Calculated properties

Crystal & Space group & Case & Method & Remark & Result \\
\hline
amorphous InGaZn₄O₇ with an amorphous HfO₂ overlayer & - & O atom (bonded to 3 Hf at 2.02 to 2.38 Å and 1 Zn at 2.04 Å; 1.4 Å from the defect's centre; 3.5 Å into the amorphous HfO2 from the interface) at an O vacancy (charge +2; 3.1 Å into the amorphous HfO2 from the interface) in a stack & PBEsol ΔSCF on HSE06 geometries & atoms' shifts narrowly missed their lab check; one small model of the interface; includes a wider rearrangement of the stack & O 1s CLS vs. the same atom with the defect absent 0.78 eV; initial-state contribution to the O 1s core-level shift relative to the same atom without the defect 0.83 eV; screening part of the defect-induced O 1s core-level shift (same atom, with vs. without the defect) -0.05 eV \\
F-43m AlP with [Cd_Al] = 1.5×10²¹ cm⁻³ (6.25% of Al sites) & - & neutral dopants in a periodic supercell, undoped r2SCAN lattice parameters, without SOC & r2SCAN & the same calculation in HSE06 missed its lab check & calculated shift in band-gap energy when the undoped host is given as many holes, balanced by a uniform negative background charge 0.053 eV; hole optical effective mass (undoped host, same hole concentration, jellium background) 0.672 m0; ħω_p (unscreened, undoped host with jellium background, equal hole density) 1.77 eV \\
the gas-phase ligand exchange Nb(N(CH3)2)5 + Al(CH3)3 → Nb(N(CH3)2)4(CH3) + Al(N(CH3)2)(CH3)2 & - & - & PW6B95-D3(BJ)//ωB97X-D3(BJ) & not checked against measurements; the saddle lies below the separated products & singlet TS enthalpy relative to isolated reactants (T = 298 K) -40.1 kJ mol⁻¹ \\
β-ZrF₄(100) plus one ZrF₄ formula unit & - & reaction Zr* + 4 F* + 2 H2(g) → ZrH2F2(g) + 2 HF(g) at the added Zr atom (originally bonded to 6 F), 1.54 nm² supercell & r2SCAN+rVV10 & this method missed its lab check on which materials etch & overall reaction energy, normalized per atom removed 6.67 eV \\
polar o-Hf₀.₂₅Zr₀.₇₅O₂ with 12.5% of the cations replaced by Sc and 3.12% of the O sites left vacant as compensation & - & zero stress, single Zr₂₁Hf₇Sc₄O₆₂ SQS, single domain, axis 1 ∥ long axis, axis 3 ∥ P (fluorite reference) & r2SCAN & not checked against measurements; functionals disagree widely & piezoelectric modulus d33 0.1 pm/V; d33,f piezo coefficient of a clamped thin film (c-axis direction) -0.98 pm/V \\
scandium trialuminide (Al₃Sc) & Pm3̄m, no. 221 & AuCu₃-type structure, shear strain on (111) in [1̄1̄2], with all other stresses allowed to relax & r2SCAN & not checked against measurements; approximate; only a few wavevectors were tested & Cauchy stress at the first lattice instability (soft-phonon type) 10.7 GPa; critical engineering shear strain γc for the first lattice instability 19.0 % \\
MgZn7Se8 & F-43m & Na on Mg's site, an ordered alloy, with the pure elements as reservoirs & HSE06 & a lower state may be missing; not checked against measurements & defect formation energy at mid-gap 1.72 eV; preferred defect charge q with the electron chemical potential at mid-gap -1 e; defect formation energy at the valence band maximum (q = -1) 2.97 eV \\
a-InGaZnO (In:Ga:Zn = 5:1:6) & - & H atom (neighbours In at 1.88 Å (which has 4 O), In at 2.01 Å (5 O), In at 2.15 Å (5 O); nearest O at 2.45 and 2.54 Å) at an O vacancy with one H 3.5 Å away (charge 0; as H on metal; the missing O was bonded to 3 In; the metals nearest to the vacant site are In at 2.0 Å, In at 2.3 Å, In at 2.5 Å, In at 2.8 Å and Zn at 3.4 Å) & LAK on r2SCAN geometries & a learned potential made the glass; it may ionize in a larger cell; this form is never the stable one in HSE06 & s contribution to the local spin moment in the PAW sphere 0.005 electrons \\
transition state in the aqueous oxidation of the Si-B bond of SiH2(OH)-BH3⁻ (a cluster model of boron-doped silicon) by ClO⁻ & - & 3 further explicit waters, etchant at 1 mol/L, one-step oxidation; at this point: Si-O forms, B-O forms, Si-B breaks and O-Cl breaks & B3LYP-D4/C-PCM & continuum solvation is poor at so high a charge & d(Si–B) for the bond to the leaving group 2.074 Å; imaginary frequency (absolute value) 360 cm⁻¹; incipient Si–O bond length 1.895 Å; angle between the forming bond and the leaving-group bond 83 degrees \\
the aqueous cleavage of the Si-C bond of Si(OH)F2-CH3 (a cluster model of a low-k organosilicate) by F⁻ with NH4⁺ & - & 3 further explicit waters, etchant at 1 mol/L, its parts already together, associative path & PBE0-D3(BJ)/SMD//B3LYP-D4 & this method missed its lab check & complexation free energy at 25 °C (reactant complex minus separated reactants) 10.7 kJ mol⁻¹; activation free energy from the separated reactants to the first transition state (Si–F bond formation) at 25 °C 36.2 kJ mol⁻¹; free energy of intermediate 1 (adduct) at 25 °C with respect to the separated reactants 16.0 kJ mol⁻¹; relative Gibbs energy of TS2 at 25 °C (forming Si–O bond, 2 H transfers, separated reactants = 0) 133.1 kJ mol⁻¹; free energy of intermediate 2 (an adduct) with respect to the isolated reactants at 25 °C 121.2 kJ mol⁻¹; Gibbs energy ΔG of transition state 3 (involving 2 hydrogen transfers) at 25 °C referenced to the reactants at infinite separation 132.6 kJ mol⁻¹ \\
gas-phase dissociative electron attachment e⁻ + Cu(acac)(C2Me2) → Cu(C2Me2)⁻ (as loosely held pieces) + acac & - & C2Me2: 2-butyne, acac: acetylacetonato & r2SCAN-D4//ωB97X-D3(BJ) & not checked against measurements & thermochemical onset at 0 K 4.10 eV \\
Al₂O₃(0001) (α phase, clean surface) & - & surface O atom (bonded to 3 Al, and to Sn of the adsorbate; 0.1 Å below the adsorbate-free surface's top heavy atom; one of 2 alike) beside intact adsorbed SnCl4, coverage 0.73 × 10¹⁴ cm⁻² & r2SCAN on r2SCAN+rVV10 geometries & partly dissociated, with a bond stretched by over 18%; at best metastable, as a reacted form is lower & ground-state q_Bader(O) -1.56 e; Q_Bader of O (final state, incl. core-hole charge) -0.93 e \\